Calculated properties

galena (PbS), (0 0 1) face, 6.0 Å thin film; r2SCAN; electron affinity (EA): 2.55 eV [measured: PbS (Fm-3m): electron affinity 4.6 eV (300 K)]
CuPt-type PtAg, (11-20) face, 5.6 Å thin film; PBE (remark: doubtful); density of states within about 0.2 eV of the Fermi energy: 0.565 states/eV per atom
ordered Zr0.5Ti0.5Si in Pmn2_1; PBE; unit cell dimension a: 3.727 angstrom; lattice constant b: 6.771 angstrom; length of lattice vector c: 5.184 angstrom; theoretical density: 4.957 g/cc; avg. NN distance r_NN: 2.544 angstrom; minimum nearest-neighbour distance: 2.442 angstrom
ordered InAs0.75Sb0.25 in P3m1, (11-20) face, 11.1 Å thin film; r2SCAN; electron affinity (EA): 4.18 eV